PBEsol gives NaInO2 (sodium indate) in R-3m a cell volume per atom of 12.4 A^3/atom.

PBEsol gives ZrTa3C4 in Pm-3m an E_form of -0.74 eV/atom.